r2SCAN+rVV10 gives C3H6N8 in P-1 an average QTAIM atomic volume of C of 4.8 Å^3, an average QTAIM atomic volume of H of 2.9 Å^3 and an average QTAIM atomic volume of N of 13.5 Å^3.

DFT-r2SCAN gives B36 C1 Mg3 Si9 in R3m an average QTAIM atomic volume of Mg of 6.0 Å^3, an average QTAIM atomic volume of Si of 13.1 Å^3, an average QTAIM atomic volume of B of 9.2 Å^3 and an average QTAIM atomic volume of C of 14.4 Å^3.

DFT-r2SCAN predicts that Ni3 Pt2 Rh3 in Pmmm has an average QTAIM atomic volume of Ni of 10.2 Å^3, an average QTAIM atomic volume of Rh of 14.0 Å^3 and an average QTAIM atomic volume of Pt of 16.4 Å^3.

DFT-r2SCAN gives Ba2 In3 Rh2 in C2/m an average QTAIM atomic volume of Ba of 28.4 Å^3, an average QTAIM atomic volume of Rh of 25.5 Å^3 and an average QTAIM atomic volume of In of 25.7 Å^3.

DFT-r2SCAN predicts that VFe2Ir in P4/mmm has an average QTAIM atomic volume of V of 9.5 Å^3, an average QTAIM atomic volume of Fe of 11.3 Å^3 and an average QTAIM atomic volume of Ir of 19.1 Å^3.

DFT-r2SCAN gives Cs1 Mo2 O8 Tl1 in P-3m1 an average QTAIM atomic volume of Cs of 36.2 Å^3, an average QTAIM atomic volume of Tl of 15.2 Å^3, an average QTAIM atomic volume of Mo of 11.7 Å^3 and an average QTAIM atomic volume of O of 19.2 Å^3.

DFT-r2SCAN predicts that Co2 Si7 U3 in Cmmm has an average QTAIM atomic volume of U of 19.5 Å^3, an average QTAIM atomic volume of Co of 13.7 Å^3 and an average QTAIM atomic volume of Si of 15.8 Å^3.

r2SCAN+U predicts that LiGdUF8 in I-4 has an average QTAIM atomic volume of Li of 3.2 Å^3, an average QTAIM atomic volume of Gd of 13.8 Å^3, an average QTAIM atomic volume of U of 15.7 Å^3 and an average QTAIM atomic volume of F of 15.3 Å^3.

DFT-r2SCAN gives MgTiSiO5 in P1 an average QTAIM atomic volume of Mg of 5.3 Å^3, an average QTAIM atomic volume of Ti of 6.7 Å^3, an average QTAIM atomic volume of Si of 2.8 Å^3 and an average QTAIM atomic volume of O of 14.0 Å^3.

r2SCAN+rVV10 gives Mg1 Pt1 Sr2 in R3m an average QTAIM atomic volume of Sr of 35.3 Å^3, an average QTAIM atomic volume of Mg of 13.9 Å^3 and an average QTAIM atomic volume of Pt of 53.9 Å^3.

DFT-r2SCAN gives Cd1 Cu2 Mn1 S4 in I-42m an average QTAIM atomic volume of Cu of 13.3 Å^3, an average QTAIM atomic volume of Cd of 19.4 Å^3, an average QTAIM atomic volume of Mn of 12.5 Å^3 and an average QTAIM atomic volume of S of 24.9 Å^3.

r2SCAN+U+rVV10 predicts that F5 Mn1 in P21 has an average QTAIM atomic volume of Mn of 5.9 Å^3 and an average QTAIM atomic volume of F of 13.4 Å^3.

r2SCAN+U predicts that Cr3 O24 S6 Zn1 in R3 has an average QTAIM atomic volume of Zn of 8.4 Å^3, an average QTAIM atomic volume of Cr of 7.4 Å^3, an average QTAIM atomic volume of S of 3.4 Å^3 and an average QTAIM atomic volume of O of 14.9 Å^3.

r2SCAN+rVV10 gives Br2 Cs5 Nb1 S4 in Amm2 an average QTAIM atomic volume of Cs of 39.5 Å^3, an average QTAIM atomic volume of Nb of 14.7 Å^3, an average QTAIM atomic volume of S of 39.7 Å^3 and an average QTAIM atomic volume of Br of 44.6 Å^3.

DFT-r2SCAN predicts that B2 Hf2 Nb1 in P4/mbm has an average QTAIM atomic volume of Hf of 13.3 Å^3, an average QTAIM atomic volume of Nb of 17.0 Å^3 and an average QTAIM atomic volume of B of 12.9 Å^3.

DFT-r2SCAN predicts that MgAl4 in Immm has an average QTAIM atomic volume of Mg of 6.3 Å^3 and an average QTAIM atomic volume of Al of 19.8 Å^3.

DFT-r2SCAN predicts that Cl1 P5 Sc6 in C2/m has an average QTAIM atomic volume of Sc of 10.8 Å^3, an average QTAIM atomic volume of P of 27.5 Å^3 and an average QTAIM atomic volume of Cl of 24.0 Å^3.

r2SCAN+U+rVV10 predicts that Br8 K2 Mn3 in C2/m has an average QTAIM atomic volume of K of 21.6 Å^3, an average QTAIM atomic volume of Mn of 12.4 Å^3 and an average QTAIM atomic volume of Br of 38.0 Å^3.

r2SCAN+rVV10 predicts that cesium hexachlororhenate(IV) (Cs2ReCl6) in Fm-3m has an average QTAIM atomic volume of Cs of 35.0 Å^3, an average QTAIM atomic volume of Re of 13.3 Å^3 and an average QTAIM atomic volume of Cl of 29.7 Å^3.

r2SCAN+rVV10 predicts that C6H10Cl2CuN14 in P21/c has an average QTAIM atomic volume of Cu of 10.5 Å^3, an average QTAIM atomic volume of C of 7.7 Å^3, an average QTAIM atomic volume of N of 13.0 Å^3, an average QTAIM atomic volume of H of 5.5 Å^3 and an average QTAIM atomic volume of Cl of 26.5 Å^3.

r2SCAN+rVV10 gives Hf1 K2 Sr1 Te4 in P2/m an average QTAIM atomic volume of K of 22.8 Å^3, an average QTAIM atomic volume of Sr of 19.8 Å^3, an average QTAIM atomic volume of Hf of 15.8 Å^3 and an average QTAIM atomic volume of Te of 50.2 Å^3.

DFT-r2SCAN predicts that Ni2 Np1 Si2 in I4/mmm has an average QTAIM atomic volume of Np of 19.4 Å^3, an average QTAIM atomic volume of Ni of 13.2 Å^3 and an average QTAIM atomic volume of Si of 14.8 Å^3.

DFT-r2SCAN predicts that NbPd5Zn4 in P4/mmm has an average QTAIM atomic volume of Nb of 14.5 Å^3, an average QTAIM atomic volume of Pd of 16.8 Å^3 and an average QTAIM atomic volume of Zn of 11.2 Å^3.

DFT-r2SCAN gives Li1 O1 Sc2 Sn1 in P4/mmm an average QTAIM atomic volume of Li of 3.4 Å^3, an average QTAIM atomic volume of Sc of 11.7 Å^3, an average QTAIM atomic volume of Sn of 40.2 Å^3 and an average QTAIM atomic volume of O of 14.1 Å^3.

r2SCAN+rVV10 predicts that sphalerite-type cadmium(II) telluride has an average QTAIM atomic volume of Cd of 24.6 Å^3 and an average QTAIM atomic volume of Te of 44.7 Å^3.

DFT-r2SCAN predicts that B4 Ni4 Sr1 in P42/n has an average QTAIM atomic volume of Sr of 15.8 Å^3, an average QTAIM atomic volume of Ni of 11.2 Å^3 and an average QTAIM atomic volume of B of 9.2 Å^3.

DFT-r2SCAN gives Ni1 Rh1 in C2/m an average QTAIM atomic volume of Ni of 10.6 Å^3 and an average QTAIM atomic volume of Rh of 14.3 Å^3.

DFT-r2SCAN gives Ag1 Mg4 Pd1 in F-43m an average QTAIM atomic volume of Mg of 8.0 Å^3, an average QTAIM atomic volume of Pd of 42.8 Å^3 and an average QTAIM atomic volume of Ag of 39.0 Å^3.

DFT-r2SCAN predicts that Al4 Ca3 Ni4 in I-43m has an average QTAIM atomic volume of Ca of 14.3 Å^3, an average QTAIM atomic volume of Ni of 24.2 Å^3 and an average QTAIM atomic volume of Al of 15.1 Å^3.

DFT-r2SCAN predicts that C6 Fe1 Mn22 in Fm-3m has an average QTAIM atomic volume of Mn of 10.8 Å^3, an average QTAIM atomic volume of Fe of 11.8 Å^3 and an average QTAIM atomic volume of C of 9.7 Å^3.

DFT-r2SCAN predicts that Bi13 La3 O48 Ti12 in P1 has an average QTAIM atomic volume of La of 17.0 Å^3, an average QTAIM atomic volume of Bi of 18.0 Å^3, an average QTAIM atomic volume of Ti of 7.0 Å^3 and an average QTAIM atomic volume of O of 12.7 Å^3.

r2SCAN+U gives Cr2 Mo1 O6 Si1 in P1 an average QTAIM atomic volume of Cr of 8.6 Å^3, an average QTAIM atomic volume of Mo of 12.2 Å^3, an average QTAIM atomic volume of Si of 2.6 Å^3 and an average QTAIM atomic volume of O of 11.3 Å^3.